Calculated properties

Th4Ru7Ge6 (space group Im-3m)
functional: r2SCAN
density: 11.13 g/cm³
energy above competing phases: -19 meV/atom
cohesive energy: 6.09 eV/atom
states at Fermi level: 0.61 per eV per atom

orthorhombic BaPd$_3$Hg$_2$ (space group Pmmm, #47), without spin polarization
functional: r2SCAN
density: 10.76 g/cm³
cohesive energy: 3.07 eV/atom
states at Fermi level: 0.307 per eV per atom

Nb4N5 (space group I4/m), neutral N vacancy, N-rich
functional: r2SCAN
formation energy: 2.44 eV

tetragonal HgNi$_2$O$_4$ (space group I4$_1$/amd, #141)
functional: r²SCAN+U+rVV10
net magnetic moment: 0.00 μB per atom

normal spinel CoGa$_2$O$_4$
functional: HSE06
computed least direct gap: 3.74 eV
computed band gap with spin-orbit coupling: 3.57 eV
measured: optical gap = 3.55 eV (spinel, single crystal, pseudo-direct, optical absorption)

monoclinic GdMoO$_4$Cl (space group C2/m, #12), neutral Mo-site vacancy
functional: r2SCAN
change of the net moment by a vacancy: 0.00 μB

orthorhombic NiAuIn (space group Imma, #74)
functional: r2SCAN
formation energy: -0.16 eV per atom

B4PF9 (space group Pnma), (100) surface
functional: r2SCAN
ionization potential: 7.85 eV

TlPb3Se4 (space group Cmmm)
functional: r²SCAN+rVV10
density: 8.32 g/cm³
energy above competing phases: 25 meV/atom
cohesive energy: 3.38 eV/atom
states at Fermi level: 0.39 per eV per atom

cubic Ag$_3$Sn$_2$Ge$_3$P$_6$ (space group I-43m, #217)
functional: r²SCAN+rVV10
shear modulus: 38 GPa
Young's modulus: 97 GPa

monoclinic Tl$_3$ScSe$_3$ (space group P2$_1$/m, #11)
functional: r2SCAN
net magnetic moment: 0.00 μB per atom

1T-ZrSe$_2$ (space group P-3m1, #164)
functional: DD-r²SCANH with spin-orbit coupling
computed band gap: 0.91 eV
measured: optical gap = 1.2 eV (C6 (CdI2 type), 298 K)

rhombohedral Cs$_{16}$OF$_{15}$ (10-11) (space group R-3m, #166)
functional: r2SCAN
remark: perhaps lowered by a distortion
surface energy: 0.22 J/m²

α-GaTe
functional: r2SCAN
electronic permittivity by r2SCAN: 8.74
measured: electronic permittivity = 6.2

rhombohedral Ba$_3$Tc$_2$O$_8$ (space group R-3m, #166)
functional: r2SCAN
volume: 16.8 Å³ per atom

orthorhombic CdBe$_2$Se$_3$ (space group Fdd2, #43)
functional: HSE06
formation energy: -0.82 eV per atom

monoclinic Lu$_{12}$Sb$_3$PO$_{28}$ (space group C2/m, #12)
functional: r²SCANh
volume: 12.2 Å³ per atom

Ga7AlSb8 (space group F-43m)
functional: r²SCAN+rVV10
elongation of the equilibrium shape: 1
flatness of the equilibrium shape: 1
share of the equilibrium shape on its main form of face: 68 %
mean surface energy of the equilibrium shape: 0.722 J/m²
formation energy of a 5 nm particle: -0.047 eV per atom
sphericity of the equilibrium shape: 0.95

orthorhombic LaZn$_3$Ge (130) (space group Cmcm, #63)
functional: r2SCAN
surface energy: 1.09 J/m²

monoclinic Cu$_2$In$_2$SeS$_3$ (space group C2, #5), Li in an interstitial position
functional: the study of a defect (r²SCAN, against HSE06's band edges)
defect's formation energy in mid-gap, under the growth that favours it: 0.88 eV
interstitial's formation energy in mid-gap, from its element: -1.09 eV

trigonal Ba$_8$Pt$_7$HfTe$_8$O$_{48}$ (space group P312, #149)
functional: r²SCANh
volume: 15.4 Å³ per atom

monoclinic Ho$_4$Ni$_{10}$Al$_{21}$ (space group C2/m, #12)
functional: r2SCAN
volume: 15.1 Å³ per atom

alpha-quartz-type GaAsO$_4$
functional: HSE06 with spin-orbit coupling where it matters, over all directions
mean electron effective mass: 0.44 electron masses

Mo2O4(PO4) (space group P212121), double counting: following, kelvin: 600
functional: r²SCAN+DMFT at 600 K
magnetic ions' share of the states at the poorer edge of the gap by DMFT, taken as 0 if there is no gap or a wide band sets it: 0.00 %

orthorhombic ScOsB$_2$ (space group Pnma, #62)
functional: r2SCAN
net magnetic moment: 0.00 μB per atom

triclinic Bi$_3$SbO$_7$ (space group P-1, #2)
functional: r²SCAN, without spin-orbit coupling, over all directions
mean electron effective mass: 0.86 electron masses

orthorhombic LiMg$_2$Ag$_2$ (110) (space group Cmcm, #63)
functional: r2SCAN
surface energy: 0.81 J/m²

monoclinic NaSn(HPO$_4$)F (space group P2$_1$/c, #14)
functional: r²SCAN+rVV10
net magnetic moment: 0.00 μB per atom

anhydrite (CaSO$_4$)
functional: r²SCAN0
formation energy: -2.44 eV per atom
measured: formation enthalpy = -1434.1 kJ/mol, or -2.4773 eV/atom (insoluble anhydrite, 298.15 K)

orthorhombic PbIn$_2$O$_5$ (space group Pnma, #62)
functional: HSE06
formation energy: -1.20 eV per atom

orthorhombic MgZn (space group Pmma, #51)
functional: r2SCAN
density: 4.31 g/cm³
energy above competing phases: 46 meV/atom
cohesive energy: 1.67 eV/atom
states at Fermi level: 0.27 per eV per atom

IrZn16Sn15As24N8 (space group P1)
functional: r2SCAN
remark: the magnetic order is undecided
net magnetic moment: 0.01 μB per atom